First-principles data

Q: What does DFT (r2SCAN) give for Bi2GaO5 (C2/c)?
A: The states at Fermi level with spin-orbit coupling is 0.08 per eV per atom.